Si₀.₅Ge₀.₅(100)-(2×1) with the dangling bond of every dimer atom saturated by one H, surface Ge atom (bonded to H, Si and Ge, and to Si of the adsorbate; 0.1 Å above the adsorbate-free surface's top heavy atom) beside reacted SiCl2 (inserted into a surface Ge-Si bond), adsorbate coverage of 0.82 per nm² by PBEsol ΔSCF on r²SCAN+rVV10 geometries (remark: its lab check passed, but had no case like this; one random arrangement of the alloy; a 3p hole stands in for the 3d one; other products may be lower) → Ge 3d5/2 core-electron binding energy (CEBE) from the adsorbate-free substrate's vacuum level on a scale anchored to one measured line 33.95 eV, Ge 3d5/2 chemical shift referenced to the substrate's own Ge 3d5/2 line 0.26 eV
bare Ge(100), with buckled dimers (p(2×2)), surface Ge atom (bonded to 3 Ge, and to B of the adsorbate; 0.3 Å below the adsorbate-free surface's top heavy atom) beside reacted B2H6 (rearranged), coverage 0.78 per nm² by HSE06 ΔSCF on r²SCAN+rVV10 geometries (remark: its lab check passed, but had no case like this; a 3p hole stands in for the 3d one; other products may be lower) → Ge 3d5/2 core-electron binding energy (CEBE) from the adsorbate-free substrate's vacuum level on a scale anchored to one measured line 33.63 eV, Ge 3d5/2 chemical shift referenced to the substrate's own Ge 3d5/2 line -0.19 eV